First-principles data

Fe substituting for Mn in Mn3Co8Si5 [Pm-3m] (1 in 6) was studied in PBEsol+DMFT, where its largest long-lived d-shell local moment in the paramagnetic state equals 3.353 μ_B and its instantaneous d-shell moment (maximum over sites) equals 3.540 μ_B.

Within PBEsol+DMFT, NiSr2H5 [No. 107] is found to have a largest long-lived d-shell local moment in the paramagnetic state of 0.189 μ_B and an instantaneous d-shell moment (maximum over sites) of 0.946 μ_B.

MnFeCo2As2 [Pmc21] was studied in PBEsol+DMFT, where its largest long-lived d-shell local moment in the paramagnetic state equals 3.325 μ_B and its instantaneous d-shell moment (maximum over sites) equals 3.521 μ_B.

The (110) surface of NbW3 [Fm-3m] (4.5 Å film) was studied in PBEsol+DMFT, where its largest long-lived d-shell local moment in the paramagnetic state equals 0.093 μ_B, its instantaneous d-shell moment (maximum over sites) equals 1.725 μ_B and its quasiparticle mass enhancement factor m*/m_b equals 1.028.

CrRh3 [Pm-3m] was studied in PBEsol+DMFT, where its largest long-lived d-shell local moment in the paramagnetic state equals 1.960 μ_B and its instantaneous d-shell moment (maximum over sites) equals 2.817 μ_B.

Ta incorporated on the Ga sublattice (TaGa) in CsCl-type GaCo (sublattice concentration 1/16) was studied in PBEsol+DMFT, where its largest long-lived d-shell local moment in the paramagnetic state equals 0.282 μ_B and its instantaneous d-shell moment (maximum over sites) equals 1.388 μ_B.

Within PBEsol+DMFT, Cr15Ge [No. 221] is found to have a largest long-lived d-shell local moment in the paramagnetic state of 0.172 μ_B and an instantaneous d-shell moment (maximum over sites) of 1.955 μ_B.

Ca3Ni2Zn2Sb4 [P-3m1] was studied in PBEsol+DMFT, where its largest long-lived d-shell local moment in the paramagnetic state equals 0.303 μ_B and its instantaneous d-shell moment (maximum over sites) equals 0.953 μ_B.

Mn incorporated on the Cr sublattice (MnCr) in Pt7Cr [No. 225] (sublattice concentration 1/4) was studied in PBEsol+DMFT, where its largest long-lived d-shell local moment in the paramagnetic state equals 4.098 μ_B and its instantaneous d-shell moment (maximum over sites) equals 4.186 μ_B.

Ni4Ru(010) surface [No. 71] (3.5-Å-thick slab) was studied in PBEsol+DMFT, where its largest long-lived d-shell local moment in the paramagnetic state equals 0.409 μ_B, its instantaneous d-shell moment (maximum over sites) equals 1.625 μ_B and its quasiparticle mass enhancement factor m*/m_b equals 2.298.

Cd substituting for Mg in Mg2Fe3Sn [R-3m] (1 in 8) was studied in PBEsol+DMFT, where its largest long-lived d-shell local moment in the paramagnetic state equals 1.745 μ_B and its instantaneous d-shell moment (maximum over sites) equals 2.278 μ_B.

Al incorporated on the Si sublattice (AlSi) in Fe5Si [No. 164] (sublattice concentration 1/6) was studied in PBEsol+DMFT, where its largest long-lived d-shell local moment in the paramagnetic state equals 2.211 μ_B and its instantaneous d-shell moment (maximum over sites) equals 2.537 μ_B.

Sn substituting for Ti (site 1 of 4) in Ti4VC2N3 [R3m] (1 in 16) was studied in PBEsol+DMFT, where its largest long-lived d-shell local moment in the paramagnetic state equals 0.431 μ_B and its instantaneous d-shell moment (maximum over sites) equals 1.850 μ_B.

Sn incorporated on the Zr sublattice (SnZr) (site 2 of 4) in NbZr4C2N3 [No. 160] (dopant: Sn, 25%) was studied in PBEsol+DMFT, where its largest long-lived d-shell local moment in the paramagnetic state equals 0.130 μ_B and its instantaneous d-shell moment (maximum over sites) equals 1.598 μ_B.

Within PBEsol+DMFT, Sc incorporated on the Ta sublattice (ScTa) (site 2 of 4) in AlRuTa8C6 [No. 187] (dopant: Sc, 12.5%) is found to have a largest long-lived d-shell local moment in the paramagnetic state of 0.085 μ_B and an instantaneous d-shell moment (maximum over sites) of 1.542 μ_B.

Within PBEsol+DMFT, the neutral Cu interstitial (Cu_i) in FeBiLa2O6 [No. 146] (supercell size: 30 atoms) is found to have a largest long-lived d-shell local moment in the paramagnetic state of 4.736 μ_B and an instantaneous d-shell moment (maximum over sites) of 4.761 μ_B.

Rh2O3(II)-type Fe2O3 was studied in PBEsol+DMFT, where its largest long-lived d-shell local moment in the paramagnetic state equals 4.721 μ_B and its instantaneous d-shell moment (maximum over sites) equals 4.746 μ_B.

rock-salt NbC [Fm-3m] was studied in PBEsol+DMFT, where its largest long-lived d-shell local moment in the paramagnetic state equals 0.054 μ_B and its instantaneous d-shell moment (maximum over sites) equals 1.654 μ_B.

A neutral Co-site vacancy (VCo) (12-fold site) in Co7P4 [No. 187] (supercell size: 33 atoms) was studied in PBEsol+DMFT, where its largest long-lived d-shell local moment in the paramagnetic state equals 0.415 μ_B and its instantaneous d-shell moment (maximum over sites) equals 1.471 μ_B.

Within PBEsol+DMFT, NbCs2Br2I4(001) surface [No. 12] (13.1-Å-thick slab) is found to have a largest long-lived d-shell local moment in the paramagnetic state of 0.987 μ_B and an instantaneous d-shell moment (maximum over sites) of 1.721 μ_B.

Within PBEsol+DMFT, V substituting for Ti in Sc2TiInO [P4/mmm] (1 in 6) is found to have a largest long-lived d-shell local moment in the paramagnetic state of 2.446 μ_B and an instantaneous d-shell moment (maximum over sites) of 2.837 μ_B.

Nb substituting for Zr (11-fold site) in Hf2Zr7 [P-62m] (1 in 21) was studied in PBEsol+DMFT, where its largest long-lived d-shell local moment in the paramagnetic state equals 0.130 μ_B and its instantaneous d-shell moment (maximum over sites) equals 1.787 μ_B.

Within PBEsol+DMFT, Sb incorporated on the W sublattice (Sb_W) (site 2 of 3) in W3V2N5 [No. 8] (sublattice concentration 1/9) is found to have a largest long-lived d-shell local moment in the paramagnetic state of 0.135 μ_B and an instantaneous d-shell moment (maximum over sites) of 1.714 μ_B.

The (110) surface of Cr5Ir [P4/mmm] (8.0 Å film) was studied in PBEsol+DMFT, where its largest long-lived d-shell local moment in the paramagnetic state equals 1.506 μ_B, its instantaneous d-shell moment (maximum over sites) equals 2.585 μ_B and its quasiparticle mass enhancement factor m*/m_b equals 1.719.